DFT results

- Cr6PdGa4 in I4/mmm, (001) surface: r²SCAN surface formation energy 1.21 J/m2